1. a-HfO₂ functionalized with OH at 6.7 groups/nm², C atom (bonded to H, N and 2 C; one of 2 alike) of intact adsorbed SiH3(NiPr2), adsorbate coverage of 0.84 per nm²: HSE06 ΔSCF on r2SCAN+rVV10 geometries (remark: its lab check passed, but had no case like this; one small patch, and a learned potential made the glass) binding energy E_b of the carbon 1s level with respect to the vacuum level of the surface without adsorbates (calibrated to one measured line) 290.61 eV
2. amorphous SiO2 with 4.1 OH per nm², hexanethiol adsorbed, 1.45 nm² cell: rev-vdW-DF2//r2SCAN+rVV10 (remark: not checked against measurements; one patch of a glass that a learned potential made; the slab has a lower form) molecular E_ads, negative for exothermic adsorption -0.99 eV
3. gaseous RuMeF2⁺, cation of: difluoro(methyl)ruthenium: ωB97M-V//ωB97X-D3(BJ) (remark: a ground state's spin is unsure) spin multiplicity of the ground state 5
4. isolated He⁰–Y⁰ atom pair, lowest-lying state found, measured from the free-atom dissociation limit: scalar-relativistic LDA (remark: not checked against measurements) interatomic potential at 0.3 Å 703.6 eV, interatomic potential at 0.35 Å 508.4 eV, interatomic potential at 0.4 Å 375.2 eV, interatomic potential at 0.45 Å 279.7 eV, interatomic potential at 0.5 Å 210.5 eV, interatomic potential at 0.6 Å 123.6 eV
5. 180° polarization domain wall on (10-10) in wurtzite-structure Ga₀.₉₁₇B₀.₀₈₃N, zigzag IDB* wall, 1 random configuration, cell size 216 sites: HSE06 on r2SCAN+rVV10 geometries (remark: not checked against measurements) domain wall formation energy (DWE) 306 mJ/m², average domain wall migration barrier per unit area for a one-step advance of a flat wall 544 mJ/m²
6. F_O defect in a-In-Zn-O (In/Zn = 1/3), Fermi level at the conduction-band minimum, relative to ½F₂ and ½O₂: DFT-r2SCAN (remark: a learned potential made the glass; not checked against measurements; some sites trap no further electrons) standard deviation of the formation energy over sites, charge state +1 0.34 eV
7. dissociation of [Zr(OH)₃(H₂O)₃]⁺ into [Zr(OH)₄(H₂O)₂] and H⁺ in aqueous solution: ωB97M-V/SMD//B3LYP-D4 with 12 explicit outer waters (remark: this method missed its lab check; the method's mean absolute error on like measurements is 1.6 log units) pKa value at 25 °C 5.9, ΔG°_rxn(25 °C) 33.7 kJ/mol
8. β-Si₃N₄ in P6₃/m, complex of C substituting for Si and Mg substituting for Si, charge 0, C1 symmetry, local vibrational mode: the 4th highest of 4 found about its light atoms, mostly of atoms other than the defect's C, in a phonon gap: DFT-r2SCAN (remark: its lab check passed, but had no case like this; further local modes may be missing; may lie within the host's longitudinal optical band) harmonic isotope shift ν(¹³C) − ν(¹²C) for substitution of the defect C atom -0.8 cm⁻¹
9. gas-phase dissociation ZnEtCl⁺ → ZnEt + Cl⁺: ωB97M-V//ωB97X-D3(BJ) (remark: not checked against measurements) ΔE_diss(0 K) 8.12 eV
10. cubic W in Im-3m, uniaxial deformation normal to the (111) planes, Poisson effect suppressed: DFT-r2SCAN volumetric strain at a tensile strain of 18% 18.0 %, volumetric strain at a tensile strain of 21% 21.0 %, volumetric strain at a tensile strain of 24% 24.0 %, volumetric strain at a tensile strain of 27% 27.0 %, volumetric strain at a tensile strain of 30% 30.0 %, volumetric strain at a tensile strain of 33% 33.0 %
11. zinc blende BP, Sb substituting for B, charge state +1, 1 unpaired electron, free-carrier scattering neglected, defect concentration 1 × 10²⁰ cm⁻³: r2SCAN + T-matrix and Boltzmann transport (remark: this method missed its lab check on dopants that give free carriers; leaves out scattering by the defect's spin or reorientation) κ_L reduction at room temperature 72 %, thermal resistivity increment ΔW (300 K) 5.5 m K/kW
12. SiHF adsorbed on Si-terminated NbSi2(10-12): rev-vdW-DF2 (remark: the surface itself rearranges) minimum Si-Si bond length between adsorbate and surface 2.45 Å, minimum adsorbate–surface Si–Nb distance 2.57 Å, minimum adsorbate–surface H–Nb distance 1.98 Å, adsorbate F–Si bond length 1.61 Å, adsorbate Si–H bond length 1.62 Å
13. the aqueous reaction SiHF2(SiH3) + H2O2 → H2O + SiF2(OH)(SiH3), undissociated molecules at 1 mol/L in pure water, no explicit solvent: DLPNO-CCSD(T)/CBS//B3LYP-D4 plus ωB97M-V/SMD solvation (remark: checked against only a few measurements) ΔG at 25 °C -466.6 kJ/mol
14. clean NiSi(010) (Pnma setting, b the shortest axis), O atom (in OH; bonded to H, and to Si of the surface) of reacted acetic acid (split into C2H3O (on Ni and Si) and OH (on Si)), adsorbate coverage of 0.89 per nm²: RPBE ΔSCF on r2SCAN+rVV10 geometries (remark: its lab check passed, but had no case like this; the thin slab distorts; the surface is metastable, as it has a lower form; other products may be lower) Fermi-referenced O 1s XPS binding energy calibrated to a single measured peak 531.33 eV
15. gaseous SnH2(vinyl), name: dihydrido(vinyl)tin: ωB97X-D3(BJ) Hirshfeld partial charge on tin 0.31 e, net Hirshfeld charge on each monatomic H ligand of the central Sn -0.09 e, Hirshfeld charge on the vinyl group -0.13 e, Sn Hirshfeld spin population 0.77, Hirshfeld spin population per terminal H on the central Sn 0.06, net spin population on the vinyl moiety from Hirshfeld partitioning 0.12
16. m-ZrO₂, complex of N substituting for O and a missing O atom, charge 0, spin 1/2, on the O site with 4 Zr at a mean 2.21 Å and the O site with 3 Zr at a mean 2.09 Å, about C1 symmetry, nucleus: O with 3 Zr at 2.06 to 2.15 Å, 3.61 Å from the atom with the most spin: DD-PBE0 on HSE06 geometries ¹⁷O Fermi contact term -8.62 MHz, ¹⁷O anisotropic HFCC A_aniso (A∥ = A_iso + 2A_aniso) -2.69 MHz, ¹⁷O C_Q 0.74 MHz, ∫(ρ↑ − ρ↓) dV over the atom's Voronoi cell 0.040 electrons